Simulation summary

Task: estimate the DFT (r2SCAN) result for a gold-for-magnesium substitution (AuMg) in tetragonal MgC<sub>2</sub> (magnesium acetylide) (P4<sub>2</sub>/mnm) (1/16 substitution).
Answer: substitution energy 3.76 eV

Task: estimate the DFT-PBEsol result for hexagonal Sc<sub>3</sub>RuCo<sub>2</sub>Sn<sub>3</sub> (P-62m).
Answer: lattice constant a 7.391 Å, lattice constant c 3.301 Å, density 7.551 g/cm³, mean distance to the nearest neighbour 2.708 Å and shortest distance between two atoms 2.641 Å